Q: What does r2SCAN+rVV10 give for the etch step *IrCl3 + *Cl → IrCl4(g) (the Ir is an adatom, and takes Cl from the terrace) on Ir(111) with its terrace covered by 5.9 Cl per nm² (cell area 1.02 nm²)?
A: The q_Bader(Ir, reacting atom) at the TS is 0.71 e and the q_Bader(Cl, reacting atom) at the TS is -0.36 e.